DFT results

| Crystal | System | Functional | Remark | Result |
|---|---|---|---|---|
| isolated system of one neutral boron atom and one neutral neon atom | lowest state found, referenced to the free atoms | scalar-relativistic CCSD(T) | not checked against measurements | two-body interaction energy at 0.7 Å separation 49.03 eV; two-body interaction energy at 0.8 Å separation 28.24 eV; two-body interaction energy at 0.9 Å separation 16.82 eV; two-body interaction energy at 1 Å separation 10.50 eV; two-body interaction energy at 1.1 Å separation 6.922 eV; two-body interaction energy at 1.2 Å separation 4.838 eV |
| isolated system of one neutral manganese atom and one neutral technetium atom | lowest state found, referenced to the free atoms | scalar-relativistic ωB97M-V | not checked against measurements | two-body interaction energy at 0.25 Å separation 10926.9 eV; two-body interaction energy at 0.3 Å separation 7118.6 eV; two-body interaction energy at 0.35 Å separation 4754.8 eV; two-body interaction energy at 0.4 Å separation 3315.1 eV; two-body interaction energy at 0.45 Å separation 2373.5 eV; two-body interaction energy at 0.5 Å separation 1737.7 eV |
| an isolated pair of neutral B and Te atoms | lowest electronic state found, relative to the separate atoms | scalar-relativistic ωB97M-V | not checked against measurements | two-body interaction energy at 0.45 Å separation 773.9 eV; two-body interaction energy at 0.5 Å separation 583.0 eV; two-body interaction energy at 0.6 Å separation 337.3 eV; two-body interaction energy at 0.7 Å separation 202.0 eV; two-body interaction energy at 0.8 Å separation 126.0 eV; two-body interaction energy at 0.9 Å separation 81.24 eV |
| isolated system of one neutral nitrogen atom and one neutral arsenic atom | lowest state found, referenced to the free atoms | scalar-relativistic CCSD(T) | not checked against measurements | two-body interaction energy at 0.4 Å separation 921.1 eV; two-body interaction energy at 0.5 Å separation 477.6 eV; two-body interaction energy at 0.6 Å separation 270.0 eV; two-body interaction energy at 0.7 Å separation 163.0 eV; two-body interaction energy at 0.8 Å separation 100.0 eV; two-body interaction energy at 0.9 Å separation 58.87 eV |
| isolated system of one neutral silicon atom and one neutral bismuth atom | lowest state found, referenced to the free atoms | scalar-relativistic LDA | not checked against measurements; lacks spin-orbit coupling, which matters here | two-body interaction energy at 1.6 Å separation 8.996 eV; two-body interaction energy at 1.8 Å separation 1.187 eV; two-body interaction energy at 2 Å separation -2.245 eV; two-body interaction energy at 2.2 Å separation -3.449 eV |
| an isolated pair of neutral Tc and Sb atoms | lowest electronic state found, relative to the separate atoms | scalar-relativistic PBE0 | not checked against measurements | two-body interaction energy at 1.4 Å separation 47.37 eV; two-body interaction energy at 1.5 Å separation 30.85 eV; two-body interaction energy at 1.6 Å separation 19.33 eV; two-body interaction energy at 1.8 Å separation 6.304 eV; two-body interaction energy at 2 Å separation 0.678 eV; two-body interaction energy at 2.2 Å separation -1.492 eV |
| isolated system of one neutral fluorine atom and one neutral iron atom | lowest state found, referenced to the free atoms | scalar-relativistic PBE0 | not checked against measurements | two-body interaction energy at 0.125 Å separation 11312.9 eV; two-body interaction energy at 0.15 Å separation 8183.1 eV; two-body interaction energy at 0.2 Å separation 4645.1 eV; two-body interaction energy at 0.25 Å separation 2881.3 eV; two-body interaction energy at 0.3 Å separation 1921.9 eV; two-body interaction energy at 0.35 Å separation 1344.9 eV |
| an isolated pair of neutral Lu and Au atoms | lowest electronic state found, relative to the separate atoms | scalar-relativistic Hartree-Fock | not checked against measurements | two-body interaction energy at 0.45 Å separation 7437.8 eV; two-body interaction energy at 0.5 Å separation 5231.9 eV; two-body interaction energy at 0.6 Å separation 2645.1 eV; two-body interaction energy at 0.7 Å separation 1440.9 eV; two-body interaction energy at 0.8 Å separation 821.8 eV; two-body interaction energy at 0.9 Å separation 483.2 eV |
| isolated system of one neutral molybdenum atom and one neutral lutetium atom | lowest state found, referenced to the free atoms | scalar-relativistic MP2 | not checked against measurements; less sure, as one determinant describes the pair poorly | two-body interaction energy at 1.8 Å separation 1.249 eV; two-body interaction energy at 2 Å separation -0.951 eV |
| isolated system of one neutral sodium atom and one neutral iron atom | lowest state found, referenced to the free atoms | scalar-relativistic r2SCAN | not checked against measurements | two-body interaction energy at 1 Å separation 51.65 eV; two-body interaction energy at 1.1 Å separation 32.62 eV; two-body interaction energy at 1.2 Å separation 20.80 eV; two-body interaction energy at 1.3 Å separation 13.69 eV; two-body interaction energy at 1.4 Å separation 8.981 eV; two-body interaction energy at 1.5 Å separation 5.841 eV |
| isolated system of one neutral lithium atom and one neutral antimony atom | lowest state found, referenced to the free atoms | scalar-relativistic Hartree-Fock | not checked against measurements | two-body interaction energy at 0.35 Å separation 897.1 eV; two-body interaction energy at 0.4 Å separation 640.3 eV; two-body interaction energy at 0.45 Å separation 473.5 eV; two-body interaction energy at 0.5 Å separation 361.0 eV; two-body interaction energy at 0.6 Å separation 221.4 eV; two-body interaction energy at 0.7 Å separation 137.6 eV |
| isolated system of one neutral lithium atom and one neutral mercury atom | lowest state found, referenced to the free atoms | scalar-relativistic MP2 | not checked against measurements | two-body interaction energy at 0.3 Å separation 1582.4 eV; two-body interaction energy at 0.35 Å separation 1089.1 eV; two-body interaction energy at 0.4 Å separation 768.1 eV; two-body interaction energy at 0.45 Å separation 554.1 eV; two-body interaction energy at 0.5 Å separation 409.0 eV; two-body interaction energy at 0.6 Å separation 237.2 eV |
| isolated system of one neutral sulfur atom and one neutral copper atom | lowest state found, referenced to the free atoms | scalar-relativistic ωB97M-V | not checked against measurements | two-body interaction energy at 1.1 Å separation 35.74 eV; two-body interaction energy at 1.2 Å separation 21.85 eV; two-body interaction energy at 1.3 Å separation 12.67 eV; two-body interaction energy at 1.4 Å separation 6.594 eV; two-body interaction energy at 1.5 Å separation 2.624 eV; two-body interaction energy at 1.6 Å separation 0.098 eV |
| free pair of neutral chromium atoms | lowest state found, referenced to the free atoms | scalar-relativistic CCSD(T) | not checked against measurements | two-body interaction energy at 0.25 Å separation 6571.1 eV; two-body interaction energy at 0.3 Å separation 4201.3 eV; two-body interaction energy at 0.35 Å separation 2816.4 eV; two-body interaction energy at 0.4 Å separation 1978.1 eV; two-body interaction energy at 0.45 Å separation 1442.7 eV; two-body interaction energy at 0.5 Å separation 1050.2 eV |
| an isolated pair of neutral Sr and Mo atoms | lowest electronic state found, relative to the separate atoms | scalar-relativistic MP2 | not checked against measurements | two-body interaction energy at 0.9 Å separation 311.7 eV; two-body interaction energy at 1 Å separation 198.4 eV; two-body interaction energy at 1.1 Å separation 126.8 eV; two-body interaction energy at 1.2 Å separation 81.92 eV; two-body interaction energy at 1.3 Å separation 53.52 eV; two-body interaction energy at 1.4 Å separation 34.58 eV |
| isolated system of one neutral magnesium atom and one neutral vanadium atom | lowest state found, referenced to the free atoms | scalar-relativistic ωB97M-V | not checked against measurements | two-body interaction energy at 1 Å separation 65.36 eV; two-body interaction energy at 1.1 Å separation 42.58 eV; two-body interaction energy at 1.2 Å separation 28.16 eV; two-body interaction energy at 1.3 Å separation 19.10 eV; two-body interaction energy at 1.4 Å separation 13.29 eV; two-body interaction energy at 1.5 Å separation 9.389 eV |
| isolated system of one neutral palladium atom and one neutral thallium atom | lowest state found, referenced to the free atoms | scalar-relativistic Hartree-Fock | not checked against measurements; lacks spin-orbit coupling, which matters here | two-body interaction energy at 1.1 Å separation 202.6 eV; two-body interaction energy at 1.2 Å separation 132.9 eV; two-body interaction energy at 1.3 Å separation 88.42 eV; two-body interaction energy at 1.4 Å separation 59.03 eV; two-body interaction energy at 1.5 Å separation 38.55 eV; two-body interaction energy at 1.6 Å separation 24.87 eV |
| an isolated pair of neutral N and Ag atoms | lowest electronic state found, relative to the separate atoms | scalar-relativistic MP2 | not checked against measurements | two-body interaction energy at 0.15 Å separation 10782.9 eV; two-body interaction energy at 0.2 Å separation 6312.9 eV; two-body interaction energy at 0.25 Å separation 3941.0 eV; two-body interaction energy at 0.3 Å separation 2572.9 eV; two-body interaction energy at 0.35 Å separation 1756.6 eV; two-body interaction energy at 0.4 Å separation 1250.0 eV |
| isolated system of one neutral scandium atom and one neutral lead atom | lowest state found, referenced to the free atoms | scalar-relativistic MP2 | not checked against measurements; lacks spin-orbit coupling, which matters here | two-body interaction energy at 1 Å separation 192.0 eV; two-body interaction energy at 1.1 Å separation 129.0 eV; two-body interaction energy at 1.2 Å separation 87.66 eV; two-body interaction energy at 1.3 Å separation 59.87 eV; two-body interaction energy at 1.4 Å separation 40.86 eV; two-body interaction energy at 1.5 Å separation 27.29 eV |
| isolated system of one neutral yttrium atom and one neutral tin atom | lowest state found, referenced to the free atoms | scalar-relativistic PBE0 | not checked against measurements | two-body interaction energy at 0.7 Å separation 977.4 eV; two-body interaction energy at 0.8 Å separation 585.6 eV; two-body interaction energy at 0.9 Å separation 361.7 eV; two-body interaction energy at 1 Å separation 232.9 eV; two-body interaction energy at 1.1 Å separation 155.0 eV; two-body interaction energy at 1.2 Å separation 105.1 eV |
| isolated system of one neutral nickel atom and one neutral molybdenum atom | lowest state found, referenced to the free atoms | scalar-relativistic LDA | not checked against measurements | two-body interaction energy at 2 Å separation -3.182 eV; two-body interaction energy at 2.2 Å separation -3.133 eV |
| an isolated pair of neutral Se and Lu atoms | lowest electronic state found, relative to the separate atoms | scalar-relativistic PBE0 | not checked against measurements | two-body interaction energy at 0.35 Å separation 8340.4 eV; two-body interaction energy at 0.4 Å separation 5645.7 eV; two-body interaction energy at 0.45 Å separation 3962.0 eV; two-body interaction energy at 0.5 Å separation 2851.7 eV; two-body interaction energy at 0.6 Å separation 1517.1 eV; two-body interaction energy at 0.7 Å separation 834.9 eV |
| an isolated pair of neutral Be and Tc atoms | lowest electronic state found, relative to the separate atoms | scalar-relativistic ωB97M-V | not checked against measurements | two-body interaction energy at 0.8 Å separation 80.79 eV; two-body interaction energy at 0.9 Å separation 48.86 eV; two-body interaction energy at 1 Å separation 29.79 eV; two-body interaction energy at 1.1 Å separation 18.49 eV; two-body interaction energy at 1.2 Å separation 11.22 eV; two-body interaction energy at 1.3 Å separation 6.809 eV |
| isolated system of one neutral palladium atom and one neutral iridium atom | lowest state found, referenced to the free atoms | scalar-relativistic CCSD(T) | not checked against measurements | two-body interaction energy at 0.4 Å separation 7940.6 eV; two-body interaction energy at 1 Å separation 254.7 eV |